Task: estimate the ωB97X-D3(BJ) result for the reaction of In(CH3)(OH)2 with H2O to form In(OH)3 and CH4 in the gas phase.
Answer: reacting In-C bond length in reactant 1 2.12 angstrom, In–C Mayer bond order in the first reactant (reacting bond) 1.08, atomic charge of In in the first reactant from Hirshfeld population analysis 0.73 e, bond distance d(H–O) (reactant 2, reacting bond) 0.96 angstrom and Mayer bond index for the H-O bond that reacts in the second reactant 1.00

Q: What does ωB97X-D3(BJ) give for an intermediate of the gas-phase ligand exchange In(CH3)3 + Al(N(CH3)2)3 → In(N(CH3)2)(CH3)2 + Al(N(CH3)2)2(CH3) (singlet, with both the old and the new bonds)?
A: The In–C distance (bond broken in the reaction) is 2.45 angstrom, the Mayer bond index of the In-C bond that the reaction cleaves is 0.36, the Al–N distance (bond broken in the reaction) is 1.94 angstrom, the Mayer bond index of the Al-N bond that the reaction cleaves is 0.70, the separation of the indium and nitrogen atoms between which the reaction forms a bond is 2.20 angstrom and the Mayer bond order of the new In–N bond made by the reaction is 0.40.